First-principles data

| compound | space group | case | method | remark | log10 of the equilibrium concentration of dissolved Cl in atoms per host atom at 100 °C | log10 of the equilibrium concentration of dissolved Cl in atoms per host atom at 400 °C | log10 of the equilibrium concentration of dissolved Cl in atoms per host atom at 800 °C |
|---|---|---|---|---|---|---|---|
| W | Im-3m | Cl–vacancy complex, equilibrium vacancies, 1 bar HCl + 1 bar H2, compound formation excluded | r²SCAN+rVV10 on rescaled r²SCAN geometries | not checked against measurements | -76.0 | -43.9 | -28.9 |
| Ta | Im-3m | Cl in an interstitial position, Cl2 partial pressure of 1 bar, provided no compound precipitates | PBEsol on rescaled r²SCAN geometries | not checked against measurements | -26.6 | -16.7 | -12.1 |
| Cu | Fm-3m | Cl in an interstitial position, P_HCl = P_H2 = 1 bar, solid solution only, compounds not considered | RPBE on rescaled r²SCAN geometries | not checked against measurements; the small cell strains the interstitial, raising its energy | -70.8 | -41.5 | -27.8 |
| Ni3Al | Pm-3m | interstitial Cl, under 1 bar each of HCl and H2, if no compound forms | r²SCAN | not checked against measurements; run without spin, though r2SCAN would give the crystal moments; the small cell strains the interstitial, raising its energy | -73.9 | -43.2 | -28.9 |
| C1 Ta1 | Fm-3m | Cl in an interstitial position, Cl pushes one C aside and takes its lattice position, Cl2 atmosphere at 1 bar, barring compound formation | RPBE on rescaled r²SCAN geometries | not checked against measurements; the small cell strains the interstitial, raising its energy | -118.8 | -67.7 | -43.9 |
| Ru1 Si1 | Pm-3m | Cl in an interstitial position, Cl2 partial pressure of 1 bar, provided no compound precipitates | r²SCAN | not checked against measurements; the small cell strains the interstitial, raising its energy | -124.6 | -71.1 | -46.3 |
| Al2 Cu1 | I4/mcm | Cl in an interstitial position, P_HCl = P_H2 = 1 bar, solid solution only, compounds not considered | r²SCAN | not checked against measurements | -34.8 | -21.7 | -15.5 |
| N1 Zr1 | Fm-3m | Cl in an interstitial position, Cl pushes one N aside and takes its lattice position, Cl2 atmosphere at 1 bar, barring compound formation | RPBE on rescaled r²SCAN geometries | not checked against measurements; the small cell strains the interstitial, raising its energy | -94.4 | -54.3 | -35.6 |
| Pt | Fm-3m | Cl in an interstitial position, P_HCl = P_H2 = 1 bar, solid solution only, compounds not considered | r²SCAN+rVV10 on rescaled r²SCAN geometries | not checked against measurements; run without spin, though r2SCAN would give the crystal moments; the small cell strains the interstitial, raising its energy | -89.5 | -52.0 | -34.5 |
| Mo | Im-3m | Cl–vacancy complex, exposed to Cl2 gas at 1 bar, equilibrium vacancy population, compound formation suppressed | r²SCAN | not checked against measurements | -46.8 | -27.5 | -18.5 |
| Al3 Ru2 | I4/mmm | Cl in an interstitial position, P_HCl = P_H2 = 1 bar, solid solution only, compounds not considered | PBEsol on rescaled r²SCAN geometries | not checked against measurements | -70.7 | -41.8 | -28.3 |
| Si2 Ti1 | Fddd | Cl in an interstitial position, host Si forced off its site and replaced there by Cl, exposed to 1 bar HCl + 1 bar H2, compound formation suppressed | PBEsol on rescaled r²SCAN geometries | not checked against measurements | -65.4 | -38.5 | -25.9 |
| Rh | Fm-3m | interstitial Cl, under 1 bar each of HCl and H2, if no compound forms | RPBE on rescaled r²SCAN geometries | not checked against measurements; the small cell strains the interstitial, raising its energy | -89.8 | -52.2 | -34.8 |
| Al1 Ru1 | Pm-3m | Cl in an interstitial position, Cl2 partial pressure of 1 bar, provided no compound precipitates | r²SCAN | not checked against measurements | -67.8 | -39.8 | -26.7 |
| N1 Ti1 | Fm-3m | Cl in an interstitial position, Cl pushes one N aside and takes its lattice position, Cl2 atmosphere at 1 bar, barring compound formation | PBEsol on rescaled r²SCAN geometries | not checked against measurements; the small cell strains the interstitial, raising its energy | -115.3 | -65.8 | -42.7 |
| Al1 Os1 | Pm-3m | Cl in an interstitial position, Cl2 partial pressure of 1 bar, provided no compound precipitates | r²SCAN+rVV10 on rescaled r²SCAN geometries | not checked against measurements | -83.9 | -48.7 | -32.3 |
| Al1 Mo3 | Pm-3n | Cl in an interstitial position, P_HCl = P_H2 = 1 bar, solid solution only, compounds not considered | r²SCAN+rVV10 on rescaled r²SCAN geometries | not checked against measurements | -103.6 | -59.8 | -39.4 |
| Ru | P6_3/mmc | Cl in an interstitial position, Cl2 partial pressure of 1 bar, provided no compound precipitates | r²SCAN+rVV10 on rescaled r²SCAN geometries | not checked against measurements; the small cell strains the interstitial, raising its energy | -96.7 | -55.8 | -36.8 |
| Pd | Fm-3m | Cl in an interstitial position, P_HCl = P_H2 = 1 bar, solid solution only, compounds not considered | r²SCAN+rVV10 on rescaled r²SCAN geometries | not checked against measurements; run without spin, though r2SCAN would give the crystal moments | -59.4 | -35.3 | -24.0 |
| Al1 Ni1 | Pm-3m | Cl in an interstitial position, P_HCl = P_H2 = 1 bar, solid solution only, compounds not considered | RPBE on rescaled r²SCAN geometries | not checked against measurements; the small cell strains the interstitial, raising its energy | -91.1 | -52.5 | -34.6 |
| Al1 Co1 | Pm-3m | Cl in an interstitial position, P_HCl = P_H2 = 1 bar, solid solution only, compounds not considered | r²SCAN+rVV10 on rescaled r²SCAN geometries | not checked against measurements; run without spin, though r2SCAN would give the crystal moments; the small cell strains the interstitial, raising its energy | -120.4 | -68.9 | -44.9 |
| ScAl | Pm-3m | interstitial Cl, under 1 bar each of HCl and H2, if no compound forms | r²SCAN+rVV10 on rescaled r²SCAN geometries | not checked against measurements | -27.5 | -17.5 | -12.7 |
| Al1 Rh1 | Pm-3m | Cl in an interstitial position, Cl2 partial pressure of 1 bar, provided no compound precipitates | PBEsol on rescaled r²SCAN geometries | not checked against measurements; the small cell strains the interstitial, raising its energy | -95.0 | -54.5 | -35.7 |
| N1 Ta1 | P-62m | Cl in an interstitial position, host N forced off its site and replaced there by Cl, exposed to 1 bar HCl + 1 bar H2, compound formation suppressed | r²SCAN+rVV10 on rescaled r²SCAN geometries | not checked against measurements; the small cell strains the interstitial, raising its energy | -106.3 | -61.3 | -40.3 |